compound	space group	case	theory	average DOS within approximately ±0.4 eV of the Fermi level [states/eV per atom]
Pt9RuMg2	P4/mmm, no. 123	Ir dopant on a Pt site (IrPt) (site 3 of 4), 1 in 18	HSE06 hybrid DFT	0.597